Calculations on the reaction Ru(acac)2(CO)2 → Ru(acac)2(CO)* + CO (Ru(acac)2(CO)2 = bis(acetylacetonato)dicarbonylruthenium) at a full inhibitor layer of bis(dimethylamino)dimethylsilane (bound by SiMe2(NMe2)2 + H* → SiC4H12N* + C2H7N; 2.1 per nm²), less one molecule per cell, on a-SiO2 (4.1 OH/nm²) (surface cell area 1.45 nm², p = 10 Pa) with transition-state theory on HSE06-D3(BJ)//r²SCAN+rVV10 (remark: not checked against measurements; an unconfirmed saddle; one patch of a glass that a learned potential made; the reference layer relaxed to a lower form; the slab has a lower form; with estimated vibrations) yield a log10 of the forward rate constant from the adsorbed state (s⁻¹) at 250 °C of -10.7.